Simulation summary

GGA-PBEsol gives chlorine incorporated on the aluminum sublattice in Al₃Zr (zirconium trialuminide) (#139) (Al site (4c) in the ZrAl3-type structure) (remark: not checked against measurements) a formation energy relative to the most stable Cl site in the extreme Al-rich limit, where a native defect has zero formation energy of 2.28 eV, a formation energy relative to the most stable Cl site in the extreme Zr-rich limit, where a native defect has zero formation energy of 0.22 eV and a formation energy above that of the most favorable Cl site, for chemical potentials at the middle of their allowed range of 0.55 eV.
RPBE predicts that off-center Cl on the Al site in TiAl₂ (Cmmm, no. 65) (Al on Wyckoff site 2d, axes chosen so that a < b) (remark: not checked against measurements) has a formation energy relative to the most stable Cl site in the extreme Al-rich limit, where a native defect has zero formation energy of 1.64 eV, a formation energy relative to the most stable Cl site in the extreme Ti-rich limit, where a native defect has zero formation energy of 0.05 eV and a formation energy above that of the most favorable Cl site, for chemical potentials at the middle of their allowed range of 0.59 eV.
RPBE predicts that interstitial Cl (Cl_i) in Si2V (P6_222) (remark: not checked against measurements) has a formation energy relative to the most stable Cl site in the extreme V-rich limit, where a native defect has zero formation energy of 4.71 eV, a formation energy relative to the most stable Cl site in the extreme Si-rich limit, where a native defect has zero formation energy of 4.07 eV and a formation energy above that of the most favorable Cl site, for chemical potentials at the middle of their allowed range of 3.90 eV.
r²SCAN gives substitutional Cl (Cl_Nb) in the off-centre configuration in Al3Nb (I4/mmm) (D022 structure) (remark: not checked against measurements) a formation energy relative to the most stable Cl site in the extreme Al-rich limit, where a native defect has zero formation energy of 0.00 eV, a formation energy relative to the most stable Cl site in the extreme Nb-rich limit, where a native defect has zero formation energy of 1.33 eV and a formation energy above that of the most favorable Cl site, for chemical potentials at the middle of their allowed range of 0.00 eV.
GGA-PBEsol gives interstitial Cl (Cl_i) in Cu (Fm-3m) (remark: not checked against measurements; may not be converged with the cell's size) a site energy of Cl relative to its most favourable site, E_f − E_f,min of 2.47 eV.
RPBE predicts that off-center Cl on Os's site in OsSi (Pm-3m) (remark: not checked against measurements) has a formation energy relative to the most stable Cl site in the extreme Os-rich limit, where a native defect has zero formation energy of 2.02 eV, a formation energy relative to the most stable Cl site in the extreme Si-rich limit, where a native defect has zero formation energy of 0.00 eV and a formation energy above that of the most favorable Cl site, for chemical potentials at the middle of their allowed range of 0.14 eV.
RPBE gives interstitial Cl (Cl_i) in AlHf (Cmcm) (remark: not checked against measurements) a formation energy relative to the most stable Cl site in the extreme Hf-rich limit, where a native defect has zero formation energy of 1.47 eV, a formation energy relative to the most stable Cl site in the extreme Al-rich limit, where a native defect has zero formation energy of 0.30 eV and a formation energy above that of the most favorable Cl site, for chemical potentials at the middle of their allowed range of 0.88 eV.
r²SCAN predicts that interstitial Cl (Cl_i) in Al2Lu (Fd-3m) (remark: not checked against measurements) has a formation energy relative to the most stable Cl site in the extreme Al-rich limit, where a native defect has zero formation energy of 2.24 eV, a formation energy relative to the most stable Cl site in the extreme Lu-rich limit, where a native defect has zero formation energy of 1.60 eV and a formation energy above that of the most favorable Cl site, for chemical potentials at the middle of their allowed range of 1.08 eV.
GGA-PBEsol predicts that interstitial Cl (Cl_i) in Al3Ni (Pnma) (remark: not checked against measurements; a host atom left its site as it relaxed) has a formation energy relative to the most stable Cl site in the extreme Al-rich limit, where a native defect has zero formation energy of 1.52 eV, a formation energy relative to the most stable Cl site in the extreme Ni-rich limit, where a native defect has zero formation energy of 1.38 eV and a formation energy above that of the most favorable Cl site, for chemical potentials at the middle of their allowed range of 1.08 eV.
r²SCAN gives interstitial Cl (Cl_i) in AlZr (Cmcm) (remark: not checked against measurements) a formation energy relative to the most stable Cl site in the extreme Zr-rich limit, where a native defect has zero formation energy of 1.40 eV, a formation energy relative to the most stable Cl site in the extreme Al-rich limit, where a native defect has zero formation energy of 0.06 eV and a formation energy above that of the most favorable Cl site, for chemical potentials at the middle of their allowed range of 0.73 eV.
r²SCAN gives Cl on Si's site in Ni2Si (Pnma) (remark: not checked against measurements) a formation energy relative to the most stable Cl site in the extreme Ni-rich limit, where a native defect has zero formation energy of 0.00 eV, a formation energy relative to the most stable Cl site in the extreme Si-rich limit, where a native defect has zero formation energy of 0.58 eV and a formation energy above that of the most favorable Cl site, for chemical potentials at the middle of their allowed range of 0.00 eV.
RPBE gives Cl on Ru's site in Ru2Si (Pnma) (the 4c Ru site whose nearest neighbor is Si at 2.44 Å) (remark: not checked against measurements) a formation energy relative to the most stable Cl site in the extreme Ru-rich limit, where a native defect has zero formation energy of 0.85 eV, a formation energy relative to the most stable Cl site in the extreme Si-rich limit, where a native defect has zero formation energy of 0.24 eV and a formation energy above that of the most favorable Cl site, for chemical potentials at the middle of their allowed range of 0.24 eV.
RPBE predicts that off-center Cl on Si's site in YSi (Cmcm) (remark: not checked against measurements) has a formation energy relative to the most stable Cl site in the extreme Y-rich limit, where a native defect has zero formation energy of 0.00 eV, a formation energy relative to the most stable Cl site in the extreme Si-rich limit, where a native defect has zero formation energy of 1.08 eV and a formation energy above that of the most favorable Cl site, for chemical potentials at the middle of their allowed range of 0.00 eV.
GGA-PBEsol predicts that interstitial Cl (Cl_i) in Al2Y (Fd-3m) (remark: not checked against measurements) has a formation energy relative to the most stable Cl site in the extreme Al-rich limit, where a native defect has zero formation energy of 2.18 eV, a formation energy relative to the most stable Cl site in the extreme Y-rich limit, where a native defect has zero formation energy of 1.56 eV and a formation energy above that of the most favorable Cl site, for chemical potentials at the middle of their allowed range of 0.98 eV.